DFT results

F-modified Ge(100) (3.1 F atoms/nm² added to the clean p(2×2) buckled-dimer surface), recoil ejection of F from the surface, outermost F atom with 1 F-Ge bond to the surface, 5.156 eV recoil along the outward surface normal, 1.28 nm² cell, 0 K, single trajectory | r²SCAN molecular dynamics | maximum restoring force F_max on F 3.32 eV/Å | displacement of F along the outward surface normal at the maximum restoring force 0.45 Å | emission angle with respect to the normal at the moment the fluorine escapes the surface 14 deg | lateral kinetic energy of the F atom as it clears the surface 0.04 eV | kinetic energy in the slab upon escape of the fluorine atom 0.15 eV | greatest atomic displacement in the substrate at the instant the recoiling F escapes 0.38 Å